Simulation summary

| Compound | Functional | Remark | Result |
|---|---|---|---|
| Ta2C(0001) deposited on Ag3Sn(100) | r²SCAN+rVV10 | - | W_sep 3.68 J/m^2; shortest distance across the interface 2.94 angstrom; contact potential difference 0.458 eV |
| Nb5Te4(110) deposited on WB2(10-12) | r²SCAN+rVV10 | - | W_sep 1.44 J/m^2; shortest distance across the interface 2.20 angstrom; contact potential difference -0.748 eV |
| TaN-terminated Ta2N(−12−11)/AgMg(110) interface | r²SCAN+rVV10 | - | W_sep 2.34 J/m^2; Wad (capped at 2γ_metal) 2.18 J/m^2; angle of contact 0 deg; interfacial distance 2.31 angstrom |
| GaSe(0001) (P6_3/mmc) deposited on Ta3N5(001) | r²SCAN+rVV10 | - | W_sep 0.425 J/m^2; shortest distance across the interface 2.98 angstrom; interfacial dipole energy -0.493 eV |
| GaP(110) deposited on RbErO2(10-14) | r²SCAN+rVV10 | - | W_sep 0.527 J/m^2; shortest distance across the interface 1.86 angstrom; interfacial dipole energy 1.80 eV |
| AgAlTe2(101) deposited on ZnAs(001) | r²SCAN+rVV10 | - | W_sep 0.607 J/m^2; shortest distance across the interface 2.53 angstrom; interfacial dipole energy -0.0247 eV |
| Cu2CdSnTe4(101) deposited on HfSe3(101) | r²SCAN+rVV10 | - | W_sep 0.394 J/m^2; shortest distance across the interface 2.57 angstrom |
| Ca2Si(100) deposited on TiO2(100) (P4_2/mnm) | r²SCAN+rVV10 | - | W_sep 1.38 J/m^2; shortest distance across the interface 2.27 angstrom; interfacial dipole energy -2.88 eV |
| CdAs2(100) deposited on PtS2(0001) | r²SCAN+rVV10 | - | W_sep 0.408 J/m^2; shortest distance across the interface 2.75 angstrom; interfacial dipole energy -0.679 eV |
| hexagonal BN(0001) deposited on BaAu2O4(110) | r²SCAN+rVV10 | - | W_sep 0.520 J/m^2; shortest distance across the interface 2.92 angstrom; interfacial dipole energy -0.433 eV |
| R-3m SrSn2As2(0001) on P42/mnm MoO2(100), fit 2 | r²SCAN+rVV10 | - | W_sep 0.391 J/m^2; shortest distance across the interface 2.72 angstrom; contact potential difference -2.40 eV |
| Bi(01-12) deposited on BaHfN2(001) | r²SCAN+rVV10 | this method failed a lab check: work of separation | W_sep 0.533 J/m^2 |